First-principles data

r2SCAN+U predicts that LiTiV2O6 [P1] has a formation energy of -2.72 eV atom⁻¹.
r2SCAN gives Ta4Ru5Ga [P4/mmm] a formation energy of -0.43 eV atom⁻¹.